Simulation summary

Task: estimate the RPBE//rev-vdW-DF2 result for the reaction Al(N(CH3)2)2(hfac)* → Al(N(CH3)2)2* + hfac* on Al/Cu-terminated η2-CuAl(001) (axes b < c < a) (hfac: hexafluoroacetylacetonate) (remark: this method puts whole depositions too far uphill).
Answer: reaction energy (each species adsorbed separately) -0.04 eV

Q: What does rev-vdW-DF2 give for the surface reaction SiH4(ads) + F(ads) → SiH3(ads) + HF(ads) on Si-terminated HfSi(210) (lattice parameters b < c < a) (remark: not checked against measurements)?
A: The reaction energy (each species adsorbed separately) is 1.33 eV.

Task: estimate the r2SCAN+rVV10 result for the reaction CH3* + H* → CH4(g) (recombinative desorption) at facing atoms of two dimer rows (Ge-CH3 and Ge-H) on otherwise clean Si(001)-2×1 (2.36 nm² cell) (remark: not checked against measurements; a bare dimer is flat rather than buckled in some state; a state with two lone dangling bonds may have a lower, spin-polarized form; its electronic state is in doubt).
Answer: reaction energy (to the adsorbed products, before desorption) 1.14 eV

Q: What does r2SCAN+rVV10//rev-vdW-DF2 give for cyclopentadiene dehydrogenation (CpH* → (Cp)* + H*) on Al-terminated Ni2Al3(10-11) (remark: not checked against measurements)?
A: The reaction energy (each species adsorbed separately) is -0.09 eV.

Q: What does rev-vdW-DF2 on r2SCAN+rVV10 geometries give for the reaction Si-N + HBr → Si-Br + H-N of one molecule with one Si-N bond in Si-rich a-SiN:H with 13 at.% H (Si52N56H16 model) (at one 1.82 Å bond picked as typical, with the attacked Si bonded to 3 N and 1 Si, and the leaving N to 3 Si at angles of 104° and 113° to the bond) (remark: the same calculation in r2SCAN+rVV10 missed its lab check on reaction energies; the glass is a bond-switching model; the molecule falls apart with no barrier; the attacked bond doesn't fully break)?
A: The reaction energy (from the free gas and the empty glass, negative if favourable) is 0.02 eV.

Task: estimate the RPBE//rev-vdW-DF2 result for the reaction SiH2Cl2* → SiH2Cl* + Cl* on Si-terminated IrSi(011) (axes b < a < c) precovered with 19.1 Ir per nm² (1.57 nm² cell) (remark: not checked against measurements; the surface itself rearranges; it may split as it lands; an adsorbed state may be short-lived).
Answer: reaction energy (each species adsorbed separately) -1.11 eV

Q: What does optB88-vdW//rev-vdW-DF2 give for the reaction HCHO* → CH2* + O* on Ir(111) precovered with 7.8 CO per nm² (1.03 nm² cell) (remark: not checked against measurements; the layer rearranges into a higher form than its reference, and a lower one may exist)?
A: The reaction energy (each species adsorbed separately) is 0.16 eV.

Task: estimate the r2SCAN+rVV10//rev-vdW-DF2 result for the reaction CH4* → CH3* + H* on Mo(321) precovered with 7.2 CH3 per nm² (1.11 nm² cell) (remark: not checked against measurements; the search may have missed a lower arrangement of the layer).
Answer: reaction energy (each species adsorbed separately) -0.57 eV